Simulation summary

MACE-MPA-0 (machine-learned potential) gives Mg2HgCd2S5 [I-4m2] (at 1.5 GPa) a volume of 24.5 Å³/atom.
DFT (r2SCAN) predicts that TaScO$_4$ [C2/c] has a volume of 11.0 Å³/atom.
GAM predicts that CuPN$_2$ [I$\bar{4}$2d] has a volume of 10.0 Å³/atom.
hybrid DFT (HSE06) gives Mg2Cd2Hg2TeS5 [C2] (-3% uniaxial strain along [010]) a volume of 26.0 Å³/atom.